Calculated properties

[HSE06-D3(BJ)//r2SCAN+rVV10] hydroxylated m-ZrO2(-111) surface (4.5 bridging OH/nm²), reaction MoCl5 → MoCl4* + Cl* at a full inhibitor layer of butanethiol (bound by BuSH + OH* → C4H9S* + H2O; 3.0 per nm²), less one molecule per cell,, 1.33 nm² cell (remark: not checked against measurements; from a constrained structure, not a true saddle; the true top may be higher): transition-state energy referenced to the reactants at infinite separation = -1.52 eV, activation barrier relative to the adsorbed state = 1.05 eV, ΔETS = ETS(with inhibitor) − ETS(without inhibitor), best site on each surface = 1.89 eV
[DFT (r2SCAN)] 4H-SiC (P63mc), vacancy of C next to interstitial H, 4H polytype, charge +3, on the C site with 4 Si at 1.89 Å, atom: C with 4 Si at 1.82 to 1.94 Å, 3.1 Å from the defect (remark: the vacancy's electrons may be shared out unevenly): C Bader charge q (ground state) = -2.69 e, Bader charge difference Δq of C (defective minus pristine crystal) = 0.04 e
[RPBE//rev-vdW-DF2] SiI3OC(CH3)(CHC(CH3)(O)) adsorbed on Si-terminated MnP-type RhSi(011) (axes b < a < c) (remark: the same calculation in rev-vdW-DF2 missed its lab check; a lower, chelated state may have been missed): surface binding energy of the adsorbate, Eb (negative if bound) = -0.38 eV, formation energy relative to CH4(g), H2O(g), SiH4(g), HI(g) and H2(g) = 4.06 eV
[transition-state theory on PBEsol] single Rh adatom on the Rh_0.75Zn_0.25 surface alloy on Rh(111) (alloyed in the top layer only) (remark: not checked against measurements; the added element's arrangement is assumed): single-path hopping rate in the most favorable direction at 25 °C = 440000 s⁻¹, single-path hopping rate in the most favorable direction at 100 °C = 9.7e+06 s⁻¹, single-path hopping rate in the most favorable direction at 250 °C = 3.3e+08 s⁻¹, single-path hopping rate in the most favorable direction at 400 °C = 2.3e+09 s⁻¹
[HSE06 (relaxed in HSE06)] single N-for-O substitution in an amorphous oxide with cation composition In:Ga:Zn = 5:1:6, at an O site originally bonded to Ga at 1.82 Å, Zn at 1.85 Å, In at 2.06 Å (remark: a learned potential made the glass; not checked against measurements, and a related check on crystals missed; one site in one model): donor ionization energy (+/0) = 0.33 eV, Ec − ε(0/-) = 0.59 eV, ε(+/-) − Ev = 1.60 eV, ε(+/0) − Ev = 1.73 eV, acceptor ionization energy (0/-) = 1.47 eV
[r2SCAN+rVV10 with PBEsol's Born charges and ε∞] rutile TiO2 supercell (8 formula units) with 2 P substituting for Ti and 2 N for O, lowest arrangement found, stress-free, space group C2, the ideal rutile cell's axes a ≤ b, single domain at 0 K and fixed strain (remark: this method missed its lab check; the rutile cell is partly reconstructed; the cell is polar, so this may be a frozen ferroelectric's response; undoped rutile TiO2 comes out much too soft): smallest eigenvalue of the static dielectric tensor = 16.8, middle principal value of the diagonalised static permittivity tensor = 24.3, static relative permittivity εr (maximum principal value) = 51.8
[LAK on r2SCAN geometries] amorphous Ga-Zn-O with Ga:Zn = 1:1, Zn atom (neighbours O at 1.92, 1.96 and 1.97 Å; H at 1.68 and 1.78 Å; nearest metal Ga at 3.10 Å; 1.68 Å from the defect) at an O vacancy holding two H (charge +1; as two H on metals; the missing O was bonded to 2 Ga and 1 Zn; nearest metals Ga at 2.0 Å, Zn at 2.0 Å, Ga at 2.4 Å, Zn at 3.1 Å and Ga at 3.2 Å) (remark: a learned potential made the glass; the structure isn't a minimum in HSE06; the isotropic part lacks core polarization; this form is never the stable one in HSE06): contact hyperfine coupling to the Zn-67 nucleus = -41.8 MHz, ⁶⁷Zn hyperfine tensor eigenvalue closest to zero = -30.3 MHz, principal value of A(⁶⁷Zn) with the second-largest magnitude = -40.5 MHz, ⁶⁷Zn hyperfine tensor eigenvalue of greatest magnitude = -54.5 MHz
[harmonic transition-state theory on r2SCAN+rVV10//rev-vdW-DF2] *SiH(CH3)3 → *Si(CH3)3 + *H over Mo(110) (remark: the same calculation in rev-vdW-DF2 missed its lab check on barriers; the path may rise further; it probably has a faster way to split; only an estimate, as no saddle converged): decadic logarithm of the forward rate coefficient in s⁻¹ at 200 °C = 10.0, decadic logarithm of the forward rate coefficient in s⁻¹ at 300 °C = 10.2, decadic logarithm of the forward rate coefficient in s⁻¹ at 400 °C = 10.4, common logarithm of the rate constant of the back reaction in s⁻¹ per site, at 300 °C and unit coverages = -2.8, log₁₀ of the surface reaction probability per collision from the gas phase at 300 °C = -0.9
[DFT (r2SCAN)] diamond cubic Si, migration of the Ga(Si)–Va(Si) pair, path: the lowest for long-range travel, charge 0 (remark: this method missed its lab check): migration energy Em at ΔV/V0 = -1.5% (hydrostatic) = 1.227 eV, migration energy Em at ΔV/V0 = +1.5% (hydrostatic) = 1.454 eV, migration energy at -2% biaxial strain in the (001) plane for the most favorable orientation = 1.224 eV, migration energy at +2% biaxial strain in the (001) plane for the most favorable orientation = 1.549 eV, activation energy for migration in the most favorable orientation, uniaxially stressed along [110] to -1% strain = 1.307 eV, activation energy for migration in the most favorable orientation, uniaxially stressed along [110] to +1% strain = 1.347 eV
[B2GP-PLYP-D3(BJ)//ωB97X-D3(BJ)] gas-phase dissociative electron attachment e⁻ + BCl(NMe2)2 → B(NMe2)2 + Cl⁻ (remark: not checked against measurements): thermochemical threshold at 0 K = 1.65 eV
[PBEsol on r2SCAN geometries] α-cristobalite SiO2(101) with 4.9 single silanols per nm², recoil ejection of Si(OH) from the surface, kick along the outward normal to the group Si(OH) as a whole, which has 3 Si-O bonds to the surface and whose Si lies 1.59 Å below the highest atom, 1.63 nm² cell at 0 K (remark: not checked against measurements): frozen-geometry removal energy E_rem of neutral Si(OH) = 16.23 eV
[ωB97X-D3(BJ)] gaseous GeH2F⁺, singlet, cation of: fluorogermyl radical: ZPE = 0.466 eV
[B2GP-PLYP-D3(BJ)//ωB97X-D3(BJ)] CH2⁺ + CH⁻ channel in the electron-impact ion-pair dissociation of gas-phase C2H3, parent molecule: vinyl radical (remark: not checked against measurements): thermochemical threshold at 0 K = 16.07 eV
[PBE0-D3(BJ)//ωB97X-D3(BJ)] gas-phase dissociation GaH(OiPr) → Ga(OiPr) + H (remark: not checked against measurements): BDE(0 K) = 1.04 eV
[ωB97M-V/SMD//B3LYP-D4] cleavage of the Si–H bond in the SiH(GeH3)F–H cluster model of SiGe by OH⁻ in aqueous solution, 3 further explicit waters, etchant at 1 mol/L, associative path (remark: this method missed its lab check): ΔEel(separated reactants → reactant complex) = -19.5 kJ mol⁻¹, electronic energy of intermediate 1 (adduct) referenced to the infinitely separated reactants = -94.0 kJ mol⁻¹, INT2 electronic energy relative to infinitely separated reactants (bond broken, new substituent on the central atom) = -32.9 kJ mol⁻¹, electronic energy of the third saddle point (H transfer) relative to the separated-reactant limit = -28.6 kJ mol⁻¹, E_elec(PC) rel. to isolated reactants = -138.3 kJ mol⁻¹
[HSE06 ΔSCF on r2SCAN+rVV10 geometries] amorphous Al2O3 with 7.2 OH per nm², Hf atom (in Cl3Hf; bonded to 3 Cl, and to 3 O of the surface) of the adsorbed product of the step O-H* + HfCl4 → O-HfCl3* + HCl, coverage 0.90 per nm² (remark: not checked against measurements; one small patch, and a learned potential made the glass; the surface is metastable, as it has a lower form; the product may have lower forms; less sure for a transition metal in a compound): Hf 4f7/2 CLS relative to Hf coordinated to 4 Cl in an isolated HfCl4 molecule = -2.04 eV
[HSE06 on r2SCAN geometries] amorphous In-Ga-Zn-O (In:Ga:Zn = 1:3:2), In atom (bonded to 6 O; 3.35 Å from the defect) at interstitial H (charge -1; as a hydroxyl; nearest metals Zn at 2.6 Å, Ga at 2.6 Å, Ga at 2.7 Å, In at 3.3 Å and In at 3.3 Å) (remark: such values missed their lab check, which had only other elements; a learned potential made the glass; metals trap two of the electrons, and in HSE06 such forms are almost never as stable as charge +1): quadrupole coupling constant C_Q of ¹¹⁵In = 320 MHz
[r2SCAN + Boltzmann transport with a constant mean free path] ScAlGe (Cmcm), r2SCAN structure, axes a < c < b (remark: not checked against measurements): orbital MR (B ⊥ I, Bλ = 100 T nm, three-axis average) = 1.3 %, orbital MR (B ⊥ I, Bλ = 1000 T nm, three-axis average) = 36 %, longitudinal orbital MR (three-axis average, field × mean free path = 100 T nm) = 0.51 %, longitudinal orbital MR (three-axis average, field × mean free path = 1000 T nm) = 15 %
[rev-vdW-DF2] CH3CH(CH3)CH3 adsorbed on Al-terminated Al3Ta(110) (remark: this method missed its lab check on binding energies): adsorption free energy in the harmonic approximation at 200 °C and 10 Pa = 0.74 eV, adsorption free energy in the harmonic approximation at 300 °C and 10 Pa = 0.95 eV, adsorption free energy in the harmonic approximation at 400 °C and 10 Pa = 1.17 eV
[r2SCAN+rVV10//rev-vdW-DF2] the reaction TiCpCl3* + Al(CH3)2Cl* → TiCpCl2* + Al(CH3)2Cl2* on Al-terminated γ-TiAl(110) (remark: the same calculation in rev-vdW-DF2 missed its lab check; the energy of spin polarization is rev-vdW-DF2's; the program warned about an electronic state; a lower minimum lies just before the saddle; only an estimate, as no saddle converged; the slab's lower magnetic state isn't used; further bonds break past the saddle): activation energy relative to the separately adsorbed reactants = 0.10 eV
[transition-state theory on ωB97M(2)//PBE0-D3(BJ)] the gas-phase reaction SiH2(NHtBu)2 + HF → SiH2F(NHtBu) + tBuNH2 (remark: not checked against measurements; the barrier from the reactants' complex may be much higher): log10 of the reaction frequency per molecule (s⁻¹) in 100 Pa of co-reactant at 200 °C = 1.5, log10 of the reaction frequency per molecule (s⁻¹) in 100 Pa of co-reactant at 300 °C = 1.6, log10 of the reaction frequency per molecule (s⁻¹) in 100 Pa of co-reactant at 400 °C = 1.7
[LAK on r2SCAN geometries] amorphous In-Zn-O with In:Zn = 1:1, Zn atom (bonded to 4 O; 3.68 Å from the defect) at an O vacancy holding one H (charge -1; as H on metal; the missing O was bonded to 1 In and 3 Zn; nearest metals Zn at 1.8 Å, Zn at 2.1 Å, In at 2.2 Å, Zn at 2.4 Å and Zn at 3.3 Å) (remark: such values missed their lab check; a learned potential made the glass; it may ionize in a larger cell; metals trap two of the electrons, and in HSE06 such forms are almost never as stable as charge +1): C_Q(⁶⁷Zn) = -14.5 MHz
[HSE06 on r2SCAN geometries] amorphous In-Ga-Zn-O (In:Ga:Zn = 2:3:1), O vacancy holding one H (charge 0; as H on metal; the missing O was bonded to 1 In and 2 Ga; nearest metals Ga at 1.9 Å, In at 1.9 Å, Ga at 2.1 Å, Ga at 3.1 Å and Ga at 3.6 Å) (remark: not checked against measurements; a learned potential made the glass; this form is never the stable one in HSE06): RMS field spread σB of the whole In, Ga and H EPR hyperfine pattern about its center of gravity = 165.9 mT, overall ESR hyperfine broadening from In, Ga and H nuclei (standard deviation σ, single dominant nucleus excluded) = 75.8 mT, unpaired-spin participation ratio relative to the cell size (about 170 atoms) = 0.045
[B2GP-PLYP-D3(BJ)//ωB97X-D3(BJ)] loss of SH from SiH(SH) to give SiH in the gas phase (remark: not checked against measurements): BDE(0 K) = 3.75 eV
[PBEsol + non-self-consistent spin-orbit coupling on rescaled r2SCAN geometries] NbAs (I41md), freestanding 1.29-nm-diameter nanowire oriented along the [110] direction, 36 atoms per repeat, as Nb18As18, 300 K, current along the wire (remark: not checked against measurements; partly reconstructed from the ideal cut; the k-mesh may miscount a channel): ballistic Landauer conductance at μ − EF = -0.2 eV = 5.59 G₀, ballistic Landauer conductance at μ − EF = -0.1 eV = 5.45 G₀, ballistic Landauer conductance at μ − EF = +0.1 eV = 4.03 G₀, ballistic Landauer conductance at μ − EF = +0.2 eV = 4.20 G₀
[HSE06 on r2SCAN geometries] amorphous InGaZnO4 of low density (4.75 g/cm³), O atom (bonded to 2 In, 1 Ga and 1 Zn; 3.70 Å from the defect) at an O vacancy holding one H (charge -1; as H on metal; the missing O was bonded to 1 In, 1 Ga and 1 Zn; nearest metals Zn at 1.6 Å, Ga at 2.0 Å, In at 2.5 Å, Ga at 3.2 Å and Zn at 3.7 Å) (remark: such values missed their lab check; a learned potential made the glass; metals trap two of the electrons, and in HSE06 such forms are almost never as stable as charge +1; the sign means little, as η is near 1): ¹⁷O QCC (C_Q) = -2.72 MHz
[r2SCAN + Landauer transport] Mn at the Σ9 (221)[1-10] symmetric tilt grain boundary in fcc Ir, substituting for Ir, 1.13 solute atoms per nm² (remark: this method missed its lab check on pure metals' clean boundaries; what a magnetic solute adds depends strongly on the functional; may not be converged): added area-specific resistance vs. the undoped boundary = 0.060 fΩ m², RA product = 0.694 fΩ m², mean probability of electron backscattering at the interface = 57.6 %, Landauer G/A = 0.8299 ×10¹⁵ S/m²
[RPBE on r2SCAN+rVV10 geometries] one Sb atom on free-standing graphene with a divacancy whose 4 rim atoms are replaced by O (remark: the same calculation in r2SCAN+rVV10 missed its lab check): binding strength at the deepest site, measured from the isolated atom (positive if bound) = -0.12 eV, relative energy of the permeation transition state (reference: isolated atom) = 2.15 eV, energy of the most strongly bound site measured from the adatom state on the pristine sheet = 0.03 eV, relative energy of the pass-through transition state (zero: adatom on pristine sheet) = 2.06 eV
[HSE06 ΔSCF on r2SCAN+rVV10 geometries] amorphous Si2N2O with 1.7 NH2, 3.4 OH and 3.4 NH per nm², surface N atom (bonded to 3 Si; 2.8 Å below the surface's top heavy atom; one of 6 alike) (remark: its lab check passed, but had no case like this; one small patch, and a learned potential made the glass; the surface is metastable, as it has a lower form): N 1s XPS binding energy on the vacuum scale with single-line experimental calibration = 402.28 eV, N 1s binding energy shift relative to the substrate peak = 0.02 eV
[ωB97M-V//r2SCAN+rVV10] fluorinated (110)-oriented rutile SnO2 with a surface fluorine concentration of 9.3 atoms nm⁻², reaction Sn* + 4 F* + 2 H2(g) → Sn vacancy + SnH2F2(g) + 2 HF(g) at a top Sn atom (originally bonded to 5 O and 1 F), 1.29 nm² cell (remark: r2SCAN+rVV10 missed its lab check on which materials etch; sensitive to the slab's thickness): total reaction energy per atom removed = 6.29 eV
[r2SCAN on HSE06 geometries] zinc-blende SiGe, vacant silicon site (VSi), an ordered alloy, charge -3, spin 1/2, about C2v symmetry, nucleus: Si with 4 Ge at 2.40 to 2.42 Å, 6.32 Å from the atom with the most spin, mean of 2 alike (remark: the isotropic part lacks core polarization): isotropic hyperfine interaction with the ²⁹Si nucleus = -14.2 MHz, anisotropic ²⁹Si hyperfine constant b (A∥ = a + 2b) = -2.21 MHz
[ωB97X-D3(BJ)] gaseous Rh(EtCp)(CO)2, name: dicarbonyl(ethylcyclopentadienyl)rhodium: Hirshfeld charge on Rh = 0.21 e, Hirshfeld charge on the EtCp ligand = -0.07 e, Hirshfeld partial charge on each coordinated CO = -0.07 e